Ca₂Mg₅Au₃ (space group Cmc2₁, no. 36) / r2SCAN meta-GGA / average atomic basin volume of calcium from Bader analysis 15.0 Å3 / average atomic basin volume of magnesium from Bader analysis 10.2 Å3 / average atomic basin volume of gold from Bader analysis 47.9 Å3
Tl₉AmSe₆ (space group I4/m, no. 87) / r2SCAN+rVV10 / modulus of the Am atomic spin moment with SO coupling 5.79 μ_B
Ti₂VAuN (space group P4/mmm, no. 123) / r2SCAN meta-GGA / ratio of absorption cross-section to particle volume for a small sphere suspended in water at wavelengths of 400 to 700 nm 13 μm²/μm³ / ratio of absorption cross-section to particle volume for a small sphere suspended in water at wavelengths of 700 to 1350 nm 3.7 μm²/μm³
NbIrZn (space group Cmcm, no. 63) / r2SCAN meta-GGA / unscreened free-carrier plasma energy ħω_p 4.45 eV / minimum principal-axis bare plasma energy ħω_p,min 4.29 eV / lowest plasmon energy 16.10 eV / total solar absorptance of an opaque surface 45 % / luminous transmittance of a 10 nm thick film 22 % / width of the photon-energy range with hyperbolic dispersion 0.00 eV